Computed values

Task: estimate the PBE result for the tetragonal zirconium dioxide (100) surface (9.0 Å slab).
Answer: valence band maximum below the vacuum level 5.1 eV

Task: estimate the PBEsol result for HgSe3TeZn3 (Cm, #8).
Answer: cell volume per atom 25 Å^3/atom

Task: estimate the vdW-DF2 result for the (100) facet of umangite (Cu3Se2) (6.2 Å slab) (remark: doubtful: it includes the strain energy of another functional's geometry).
Answer: surface energy γ 0.8 J/m2

Q: What does PET-OMat-S (machine-learned potential) give for Al3Ga3N2P4 (Cm, #8)?
A: The bulk modulus K is 90 GPa.

Q: What does MS2 give for a neutral P vacancy defect in cubic gallium(III) phosphide (periodic cell with 32 atoms) (remark: doubtful)?
A: The net μ_spin per cell is 0.333 Bohr magnetons and the maximum local spin moment is 0.021 Bohr magnetons.

Q: What does PBE give for the Mg2SSe (11-20) surface (P3m1, #156) (4.1 Å slab)?
A: The valence band maximum below the vacuum level is 6.1 eV.

Task: estimate the HSE06@PBE result for the AlIn2P3 (010) surface (Cc, #9) (18.2 Å slab).
Answer: calculated band gap 1.8 eV

Q: What does LDA give for substitutional Ga on the Al site in MAX-phase AlNTi2 (25% Ga doping)?
A: The density of electronic states g(E) within roughly 0.4 eV on either side of the Fermi level is 0.440 states/eV per atom.

Q: What does LDA give for substitutional N on the C site (site 1 of 4) in 8H-silicon carbide (4.17% N doping)?
A: The calculated widest DOS gap near the Fermi level EF is 1.499 eV and the calculated highest occupied to lowest unoccupied eigenvalue gap is 0.000 eV.
In experiments on undoped SiC (8H, P63mc), the band gap is 2.86 eV (indirect, exciton gap).

Task: estimate the PBEsol result for a thin (001)-oriented layer of NbSi4W (≈12 Å thick, Si → Al substitution at the outermost Si sites).
Answer: density of electronic states g(E) within roughly 0.2 eV on either side of the Fermi level 0.494 states/eV per atom

Task: estimate the PBE result for the (010) surface of HfTiO4 (P21/m) (3.6 Å film).
Answer: surface energy γ 0.4 J/m2

Q: What does PW91 give for Cd2SSe (R-3m, #166) (remark: doubtful)?
A: The density of electronic states g(E) within roughly 0.2 eV on either side of the Fermi level is 0.102 states/eV per atom.

Q: What does PBEsol give for C2SiTi (R3m, #160)?
A: The calculated direct band gap is 1.363 eV.

Q: What does PBEsol give for the Ge3SiSn2 (010) surface (Cm, #8) (d_slab = 8.4 Å, hydrogen termination)?
A: The calculated direct band gap is 1.217 eV.

Task: estimate the rev-vdW-DF2 result for a two-dimensional (2D) nanosheet of germanium carbide (Imm2, #44) (1 monolayer).
Answer: formation energy from the elements 0.8 eV/atom

Task: estimate the LDA result for a neutral Sc vacancy defect in Ge2SbScTe5 (P3m1, #156) (36-site supercell, all Δμ = 0 relative to the elemental phases) (remark: doubtful: it includes the strain energy of another functional's geometry).
Answer: formation energy E_f 4.6 eV

Task: estimate the PBEsol result for Pb2SSe (P4/mmm, #123).
Answer: cell volume per atom 27 Å^3/atom

Q: What does HSE06@PBE give for substitutional Cd on the Zn site (site 5 of 5) in zinc sulphide (Cm, #8) (substituted fraction x = 1/15)?
A: The calculated widest DOS gap near the Fermi level EF is 3.262 eV and the calculated highest occupied to lowest unoccupied eigenvalue gap is 3.262 eV.
When undoped ZnS (zincblende, F-43m) is measured, the band gap is 3.54 eV (300 K, direct).

Task: estimate the LDA result for γ-SnF2 (P41212).
Answer: calculated direct band gap 3.693 eV

Q: What does LDA give for a two-dimensional (2D) nanosheet of zirconium molybdate (P-3m1, #164) (1 monolayer) (remark: doubtful: it includes the strain energy of another functional's geometry)?
A: The formation energy from the elements is -2.6 eV/atom.

Task: estimate the PBEsol result for HfO8Zr3 (I-42m, #121).
Answer: unit-cell parameter a 5.061 Å and unit cell dimension c 10.33 Å

Q: What does PBEsol give for In3O6Y (Pm, #6) (remark: doubtful: the cell and its end members may not have kept one structure)?
A: The mixing enthalpy with respect to P21/m Y2O3 and P21/m In2O3 is 2.290 meV/atom.

Q: What does MS2 give for GeSi (Fmmm, #69) (remark: doubtful)?
A: The density of electronic states g(E) within roughly 0.4 eV on either side of the Fermi level is 0.322 states/eV per atom.

Q: What does PBEsol give for the rutile vanadium dioxide (100) surface (4.6 Å slab) (remark: doubtful)?
A: The WF is 5.4 eV.
In experiments on VO2 (P21/c), the work function is 4.81 eV.